crystal  case  theory  remark  ¹⁷O QCC (C_Q) [MHz]
amorphous InGaZnO4 of low density (4.75 g/cm³)  O atom (bonded to 1 In and 2 Ga at 1.84 to 2.18 Å), defect-free, quenched sample 3  HSE06 on r²SCAN geometries  such values missed their lab check; a learned potential made the glass  6.02